Simulation summary

Crystal, Symmetry, System, Method, Shortest interatomic distance d(W–W) at the highest stress for pairs that were neighbours before straining [Å], Largest separation of initially neighboring tungsten atoms at the highest stress reached [Å]
cubic W (tungsten), Im-3m, "uniaxial tension along [100] superimposed on a constant hydrostatic pressure of 8 GPa, other stress components relaxed, stress and strain relative to the hydrostatic state", DFT-r2SCAN, 2.79, 3.61